* Au$_2$Ge$_2$ScY in P3m1, No. 156: rSCAN (remark: doubtful: it includes the strain energy of another functional's geometry) energy of formation -0.8 eV per atom
* CaNi2GaSi in I4mm: PET-OMat-S (machine-learned potential) energy of formation -0.5 eV per atom
* BaAl2S4 in I422: SG4 energy of formation -1.4 eV per atom
* Au2ZnSnSTe3 in Cm: HSE06 hybrid DFT (remark: doubtful: it includes the strain energy of another functional's geometry) energy of formation -0.2 eV per atom